Calculated properties

Formula & Symmetry & Case & Theory & Remark & Result \\
\hline
Sr₂Zr₃O₈ & C2/m & oxygen vacancy defect, most favourable growth environment for this defect, position 4i, (x, y, z) = (0.4, 0, 0.55) & r²SCAN with HSE06 band edges & further charges may be stable & formation energy with Fermi level in mid gap -0.85 eV \\
Ba₂CaCu₂HgO₆ (Hg1212) & - & (101) surface plane, CuO termination above Ba, from the bulk band edges & HSE06 & - & electron affinity 2.53 eV \\